Calculated properties

Task: estimate the r²SCAN result for La2Ni4InSi3 (space group P-4m2).
Answer: n(La 5d) per atom summed over filled states 2.3, La 5d-band center vs. EF (occupied states) -2.76 eV, n(La 4f) per atom summed over filled states 0.2, La 4f-band center vs. EF (occupied states) -1.88 eV, n(Ni 3d) per atom summed over filled states 8.9 and Ni 3d-band center vs. EF (occupied states) -2.00 eV

Task: estimate the r²SCAN result for Ti₅PtSb₃ (space group P6₃/mcm, no. 193).
Answer: volume per atom 18 Å3/atom

Task: estimate the r²SCAN result for La₃Ni₂Al₃ (space group Cmcm, no. 63).
Answer: plasma energy ħω_p 2.82 eV, √⟨v_F²⟩ 2.87 ×10⁵ m/s, electrical resistivity times electron MFP 19.0 ×10⁻¹⁶ Ω m², ħω_p,min 2.27 eV, ωp,max 3.15 eV and product of bulk resistivity and mean free path (ρ0λ) along the optimal axis 14.7 ×10⁻¹⁶ Ω m²

Q: What does r²SCAN give for MgIr₄B₃ (space group Pmmm, no. 47)?
A: The real part of the dielectric function at 633 nm is 4.3 and the imaginary part of the dielectric constant at a wavelength of 633 nm is 12.

Task: estimate the r2SCAN+U+rVV10 result for FeCrO₂F₂ (space group Pmm2, no. 25).
Answer: dE_g/dP -2.1 meV/GPa, calculated ∂Eg/∂(ln V) 0.12 eV, calculated hydrostatic deformation potential of the lowest direct gap (dE/d ln V) 0.12 eV, d ln M/d ln V 0.04 and B 57.7 GPa

Task: estimate the r²SCAN result for Ta₆WAl (space group Pm3̄, no. 200).
Answer: modulus of rigidity (G) 84.7 GPa, modulus of elasticity in tension 223 GPa, Poisson's ratio (μ) 0.32, crystal density 15.4 g cm⁻³, B 206 GPa and universal elastic anisotropy index 0.05

Task: estimate the r²SCAN result for Y₄Zn₂InAl (space group R3̄m, no. 166).
Answer: modulus of rigidity (G) 40.2 GPa, modulus of elasticity in tension 100 GPa, Poisson's ratio (μ) 0.24, crystal density 5.45 g cm⁻³, B 65.3 GPa and universal elastic anisotropy index 1.1

Task: estimate the r2SCAN+rVV10 result for YbBr2 (space group Pnnm).
Answer: electron effective mass along the c axis 0.32 m₀, effective electron mass in the b direction 0.51 m₀ and effective electron mass in the a direction 0.55 m₀